Simulation summary

| formula | space group | system | lab value | theory | remark | low-frequency dielectric constant |
|---|---|---|---|---|---|---|
| monoclinic LaYPd2O5 | Pm, No. 6 | - | - | DFT (PBEsol) | - | 18.9 |
| K2PtCl6-type Rb2TiCl6 | - | - | - | DFT (PBEsol) | - | 8.1 |
| trigonal InAl5As3P3 | P3m1, No. 156 | - | - | DFT (PBEsol) | doubtful | 11.7 |
| trigonal Cs6OSe2 | P-3m1, No. 164 | - | - | r²SCAN+D3(BJ) | - | 13.2 |
| KHCl2 | I4/mcm | - | - | r²SCAN+D4 | - | 8.1 |
| 15R-ZnS | - | +0.8% biaxial strain in the (0001) plane | unstrained ZnS (β, F-43m): static permittivity = 8.6 (300 K) | r2SCAN meta-GGA | - | 8.6 |
| tetragonal Ag2AuTlTiS4 | P-42m, No. 111 | - | - | DFT (PBEsol) | - | 9.9 |
| rhombohedral TlPbI3 | R-3, No. 148 | - | TlPbI3 (CaIrO3 type, Cmcm): static permittivity = 35 (single crystal) | DFT (PBEsol) | - | 15.1 |
| monoclinic MgCd2ZnSe4 | Pm, No. 6 | - | - | r2SCAN meta-GGA | - | 8.9 |
| orthorhombic BeHF | I212121, No. 24 | -3% biaxial strain in the (100) plane, other dimensions held | - | r2SCAN meta-GGA | - | 3.6 |
| tetragonal InAl3Sb4 | I-42m, No. 121 | -2% biaxial strain in the (100) plane | - | r2SCAN meta-GGA | - | 12.5 |
| trigonal SrPtTeO6 | P312, No. 149 | -3% biaxial strain in the (0001) plane | - | DFT (PBEsol) | - | 8.9 |